DFT results

* hydroxylated monoclinic HfO2(-111) with 2.3 terminal and 2.3 bridging OH/nm², reaction O-H* + O-Hf(OMe)3* → (O)2Hf(OMe)2* + MeOH (later ligand exchange; following O-H* + Hf(OMe)4 → O-Hf(OMe)3* + MeOH; the grafted Hf is bonded to two O of the surface), 1.31 nm² surface cell: r2SCAN+rVV10 (remark: this method missed its lab check on barriers) activation energy Ea 1.83 eV, Eb,rev referenced to the adsorbed products 0.01 eV, overall energy barrier including desorption (largest rise from any state to a later one) 3.51 eV
* TiN(100) (clean surface), reaction [C4H7O]* + Ru(dmbd)(CO)3 → [C4H7O]Ru(dmbd)(CO)2* + CO (Ru(dmbd)(CO)3 = tricarbonyl(2,3-dimethylbutadiene)ruthenium) at a full inhibitor layer of butanal (bound by butanal → C4H7O* + ½ H2; 5.6 per nm²), less one molecule per cell,, 1.78 nm² supercell: optB88-vdW//r2SCAN+rVV10 (remark: not checked against measurements; from a constrained structure, not a true saddle; its electronic state is in doubt) surface reaction barrier starting from the adsorbed state 3.77 eV
* clean (111) facet of Pt, reaction Si(nPr)(OMe)3 → C6H15O3Si* + H* (by C-H scission; Si(nPr)(OMe)3 = trimethoxy(propyl)silane), 1.07 nm² supercell: RPBE//r2SCAN+rVV10 (remark: r2SCAN+rVV10 missed its lab check on barriers; its electronic state is in doubt) surface reaction barrier starting from the adsorbed state 1.05 eV, TS energy relative to separated reactants 1.94 eV
* H-terminated Si(110) (except at the reaction site), reaction Si2H5* + H* → SiH2* + SiH4(g) (elimination from an adsorbed fragment; the group's SiH3 leaves with the other site's H, and its Si atom bonds to that site) at two bonded surface atoms (Si-Si2H5 and Si-H), 1.25 nm² supercell: rev-vdW-DF2//r2SCAN+rVV10 (remark: not checked against measurements; a lower path may exist) Ea 2.70 eV, reverse activation barrier Ea,r with respect to the adsorbed products 1.25 eV
* clean (001) surface of silicon with 2×1 periodicity, reaction SiH4(g) → SiH3* + H* (dissociative adsorption; SiH3 goes to the Si atom and H to the Ga atom) at the two atoms of one dimer (bare Si and bare Ga), 2.36 nm² surface cell: r2SCAN+rVV10 (remark: this method missed its lab check on barriers; a lower path may exist) barrier height referenced to the adsorbed state 0.68 eV, transition state energy with respect to the isolated reactants 0.24 eV, energy barrier of the reverse step 1.55 eV, overall activation energy, largest rise from any state to a later one 0.68 eV
* Cl-covered Ge(111), reaction GeH4(g) + Cl* → H* + GeH3Cl(g) (exchange with a surface group; the two bonds swap partners) at a surface Ge atom, 1.25 nm² cell: HSE06-D3(BJ)//r2SCAN+rVV10 (remark: not checked against measurements) barrier height referenced to the adsorbed state 1.79 eV, transition state energy with respect to the isolated reactants 1.60 eV, Eb,rev referenced to the adsorbed products 1.92 eV, overall energy barrier including desorption (largest rise from any state to a later one) 1.79 eV
* unpassivated Ru(0001) surface, reaction InMe3 → InMe2* + Me* (dissociative adsorption), 1.01 nm² surface cell: r2SCAN+rVV10 (remark: this method missed its lab check on barriers; no saddle was found) activation barrier from the start of the path 0.00 eV
* ZnF2(110), ligand transfer F* + Hhfac → hfac* + HF, which hands hfac to a top Zn atom (originally bonded to 5 F), 1.65 nm² cell: ωB97M-V//r2SCAN+rVV10 (remark: r2SCAN+rVV10 missed its lab check on barriers; a lower path may exist; no saddle was found; the product has a lower form) E(TS) − E(adsorbed state) 1.22 eV, overall barrier including desorption (largest rise from any state to a later one) 1.22 eV
* H-covered Si0.5Ge0.5(100)-(2×1) in which both atoms of every dimer carry one H each, reaction Si-H* + PH3 → Si-PH2* + H2, 1.22 nm² supercell: rev-vdW-DF2//r2SCAN+rVV10 (remark: r2SCAN+rVV10 missed its lab check on barriers; one random arrangement of the alloy) surface reaction barrier starting from the adsorbed state 2.00 eV, TS energy relative to separated reactants 1.78 eV
* a-AlN, reaction Al-N + NH3 → Al-NH2 + H-N of one molecule with one Al-N bond, at the bond with the lowest TS energy found: PBE0-D3(BJ) on r2SCAN+rVV10 geometries (remark: barely checked against measurements; a learned potential made the glass; probably about 0.2 eV too low, to judge by coupled cluster on molecules; the search is unsure in glasses with a metal; the molecule may have easier ways to react; the attacked bond doesn't fully break; includes the molecule's move from another atom, where it may react more easily) activation energy Ea from the lowest-energy pre-reaction state at the bond 0.14 eV
* α-cristobalite SiO2(101) with 4.9 Si-H per nm², etch step (*O)3SiH + HF(g) + HF(g) → (*O)3SiF + HF(g) + H2(g) (HF replacing H, with a second HF as the proton's relay), 1.63 nm² surface cell: rev-vdW-DF2//r2SCAN+rVV10 (remark: r2SCAN+rVV10 missed its lab check on barriers) E_act (adsorbed reactants → TS) 1.39 eV, barrier height relative to the separated reactants 0.69 eV, reverse activation barrier with respect to the adsorbed final state 2.37 eV
* clean GaAs(001)-c(4×4)β, reaction Ga(CH3)3(g) → Ga(CH3)2* + CH3* (dissociative adsorption) at the two atoms of one dimer (bare As and bare As), the dimer is the middle one of its block, 1.28 nm² cell: r2SCAN+rVV10 (remark: this method missed its lab check on barriers) barrier height referenced to the adsorbed state 1.33 eV, transition state energy with respect to the isolated reactants 0.75 eV, energy barrier of the reverse step 1.89 eV, overall activation energy, largest rise from any state to a later one 1.33 eV
* amorphous Al2O3 with 7.2 OH per nm², reaction O-H* + Ru(cymene)(chd) → O-Ru(chd)(cymene·H)* (Ru(cymene)(chd) = (1,3-cyclohexadiene)(p-cymene)ruthenium), 1.11 nm² cell: optB88-vdW//r2SCAN+rVV10 (remark: r2SCAN+rVV10 missed its lab check on barriers; a lower path may exist; an approximate top, which may be no true saddle; crowded by its periodic images; includes a surface proton's move; one patch of a glass that a learned potential made; the slab has a lower form) surface reaction barrier starting from the adsorbed state 1.91 eV
* clean (110) facet of W, reaction ethanedithiol → S* + C2H4* + S* + H* + H* (in which further bonds part too; ethanedithiol = 1,2-ethanedithiol), 1.13 nm² supercell: r2SCAN+rVV10 (remark: this method missed its lab check on barriers; other bonds change too; the saddle covers only part of the step; the saddle may be that of another motion) surface reaction barrier starting from the adsorbed state 0.34 eV, TS energy relative to separated reactants -2.81 eV
* amorphous Si3N4 with 4.3 NH2 and 4.3 NH per nm², reaction N-H* + Hf(MeCp)2Me(OMe) → N-Hf(MeCp)2(OMe)* + CH4 (Hf(MeCp)2Me(OMe) = methoxo(methyl)bis(methylcyclopentadienyl)hafnium), 1.16 nm² cell: optB88-vdW//r2SCAN+rVV10 (remark: r2SCAN+rVV10 missed its lab check on barriers; its edge-sharing tetrahedra may be unusually reactive; one patch of a glass that a learned potential made; the slab has a lower form) surface reaction barrier starting from the adsorbed state 1.08 eV, TS energy relative to separated reactants -0.15 eV
* amorphous Ta2O5 surface with an OH density of 4.7 nm⁻², reaction O-H* + MoO2Br2 → O-MoOBr2(OH)*, 1.27 nm² supercell: HSE06-D3(BJ)//r2SCAN+rVV10 (remark: r2SCAN+rVV10 missed its lab check on barriers; a higher saddle may lie on the way; includes a surface proton's move; one patch of a glass that a learned potential made; other bonds change too; the slab has a lower form) surface reaction barrier starting from the adsorbed state 0.27 eV
* clean NiSi(010) (Pnma setting, b the shortest axis), reaction aniline → C6H6N* + H* (by C-H scission), 1.13 nm² supercell: RPBE//r2SCAN+rVV10 (remark: r2SCAN+rVV10 missed its lab check on barriers; the slab has a lower form) surface reaction barrier starting from the adsorbed state 0.79 eV, TS energy relative to separated reactants 0.47 eV
* H-precovered 4H-SiC(000-1) surface with bilayer steps, bare only where the reaction needs open sites, reaction Al(CH3)3(g) → Al(CH3)2* + CH3* (dissociative adsorption; Al(CH3)2 goes to the C atom and CH3 to the Si atom) at an atom of a step's edge and a top atom bonded to it (bare Si and bare C), 2.62 nm² surface cell: r2SCAN+rVV10 (remark: this method missed its lab check on barriers; no saddle was found; the barrier from the intact adsorbed state is unknown) activation barrier from the start of the path 0.00 eV
* 2×1-reconstructed clean Si(001) surface at −1.5% biaxial in-plane strain, reaction S (adatom) + Si (top layer) → S (top layer) + Si (adatom) (an adatom's exchange into the top layer), 2.29 nm² surface cell: rev-vdW-DF2//r2SCAN+rVV10 (remark: not checked against measurements; a bare dimer is flat rather than buckled in some state) activation energy Ea 1.33 eV, energy barrier of the reverse step 0.67 eV, overall activation energy, largest rise from any state to a later one 1.66 eV
* unpassivated Mo(110) surface, reaction Et* → CH2=CH2* + H* (ligand's decomposition on a metal; following C2H6 → Et* + H), 1.12 nm² surface cell: r2SCAN+rVV10 activation energy Ea 0.32 eV, energy barrier of the reverse step 0.37 eV
* bare Rh(111), reaction BuSH → C4H9S* + H* (by C-H scission; BuSH = butanethiol), 0.99 nm² cell: r2SCAN+rVV10 (remark: this method missed its lab check on barriers; a lower path may exist; r2SCAN+rVV10's magnetism here may be an artefact) surface reaction barrier starting from the adsorbed state 0.71 eV, TS energy relative to separated reactants -1.25 eV
* hydrogenated amorphous silicon carbonitride (a-SiCN:H, 21 at.% H, Si46N32C26H28 cell), reaction Si-N + NH3 → Si-NH2 + H-N of one molecule with one Si-N bond, attack at Si bearing 2 N and 2 C, one 1.86 Å bond chosen as representative, leaving N attached to 3 Si with its other bonds 117° and 128° from it: rev-vdW-DF2 on r2SCAN+rVV10 geometries (remark: barely checked against measurements; the glass is a bond-switching model; other bonds change too; this glass's gap and easiest reactions may be those of defects; probably about 0.2 eV too low, to judge by coupled cluster on molecules; a higher saddle may lie on the way) activation energy Ea from the lowest-energy pre-reaction state at the bond 3.04 eV
* clean (001) surface of silicon with 2×1 periodicity, reaction GeH4(g) → GeH3* + H* (dissociative adsorption; GeH3 goes to the Si atom and H to the As atom) at the two atoms of one dimer (bare Si and bare As), 2.36 nm² surface cell: rev-vdW-DF2//r2SCAN+rVV10 (remark: r2SCAN+rVV10 missed its lab check on barriers; a lower path may exist) barrier height referenced to the adsorbed state 0.78 eV, transition state energy with respect to the isolated reactants 0.61 eV, overall activation energy, largest rise from any state to a later one 0.78 eV
* a-Si2N2O with NH2, OH and NH surface densities of 1.7, 3.4 and 3.4 nm⁻², reaction Mo(CO)6 → Mo(CO)5* + CO, 1.18 nm² supercell: rev-vdW-DF2//r2SCAN+rVV10 (remark: r2SCAN+rVV10 missed its lab check on barriers; its edge-sharing tetrahedra may be unusually reactive; one patch of a glass that a learned potential made; the slab has a lower form) surface reaction barrier starting from the adsorbed state 1.20 eV, TS energy relative to separated reactants 0.71 eV